Task: estimate the ωB97M-V//r²SCAN+rVV10 result for W(NtBu)2(NMe2)2 adsorbed on α-quartz SiO2(0001) with 9.7 geminal silanols per nm² (not dissociated, surface concentration 0.70E14 cm-2) (remark: the same calculation in r2SCAN+rVV10 missed its lab check; at best metastable, as a reacted form is lower in r2SCAN+rVV10).
Answer: adsorption energy (negative if bound) -0.87 eV